According to r2SCAN, Ti3Pd4Sn (space group No. 51) has an electrons per atom (filled shells, Ti 3d) of 2.8, a band centre from the Fermi level (filled shells, Ti 3d) of -1.95 eV, an electrons per atom (filled shells, Pd 4d) of 9.3, a band centre from the Fermi level (filled shells, Pd 4d) of -3.88 eV, an electrons per atom (filled shells, Sn 5s) of 1.3 and a band centre from the Fermi level (filled shells, Sn 5s) of -8.51 eV.
According to r2SCAN, Ba3Sr5 (space group Cmmm) has an electrons per atom (filled shells, Ba 5p) of 6.0 and a band centre from the Fermi level (filled shells, Ba 5p) of -14.77 eV.
According to r2SCAN, Cr2CoPd9 (space group P4/mmm) has an electrons per atom (filled shells, Cr 3d) of 4.8, a band centre from the Fermi level (filled shells, Cr 3d) of -1.83 eV, an electrons per atom (filled shells, Co 3d) of 7.5, a band centre from the Fermi level (filled shells, Co 3d) of -2.73 eV, an electrons per atom (filled shells, Pd 4d) of 9.3 and a band centre from the Fermi level (filled shells, Pd 4d) of -2.81 eV.
According to r2SCAN+rVV10, CsMgI3 (cesium magnesium iodide) (space group No. 194) has an electrons per atom (filled shells, Cs 5p) of 6.0, a band centre from the valence band top (filled shells, Cs 5p) of -7.61 eV, an electrons per atom (filled shells, I 5p) of 5.7 and a band centre from the valence band top (filled shells, I 5p) of -1.46 eV.
According to r2SCAN, Ag4MgO6 (space group No. 166) has an electrons per atom (filled shells, Ag 4d) of 9.3, a band centre from the valence band top (filled shells, Ag 4d) of -4.11 eV, an electrons per atom (filled shells, O 2p) of 5.0 and a band centre from the valence band top (filled shells, O 2p) of -3.45 eV.
According to r2SCAN+rVV10, Cs3Rb2CuSb2 (space group R-3m) has an electrons per atom (filled shells, Sb 5s) of 1.8, a band centre from the valence band top (filled shells, Sb 5s) of -7.93 eV, an electrons per atom (filled shells, Sb 5p) of 4.7 and a band centre from the valence band top (filled shells, Sb 5p) of -1.01 eV.
At the r2SCAN+U level, Be3Mn4Ge3O12Se (space group P-43n) shows an electrons per atom (filled shells, Mn 3d) of 5.2, a band centre from the valence band top (filled shells, Mn 3d) of -2.20 eV, an electrons per atom (filled shells, Ge 4s) of 0.5, a band centre from the valence band top (filled shells, Ge 4s) of -8.11 eV, an electrons per atom (filled shells, Ge 4p) of 1.0 and a band centre from the valence band top (filled shells, Ge 4p) of -5.06 eV.
According to r2SCAN, Mn5Pd4Pt (space group No. 47) has an electrons per atom (filled shells, Mn 3d) of 5.4, a band centre from the Fermi level (filled shells, Mn 3d) of -3.91 eV, an electrons per atom (filled shells, Pd 4d) of 9.4, a band centre from the Fermi level (filled shells, Pd 4d) of -3.84 eV, an electrons per atom (filled shells, Pt 5d) of 9.1 and a band centre from the Fermi level (filled shells, Pt 5d) of -4.09 eV.